Compound	Symmetry	Theory	Mean density of states in a window of roughly ±0.4 eV centred on EF [states/eV per atom]
LaPd4Se2	P4_2/mnm	r2SCAN	0.465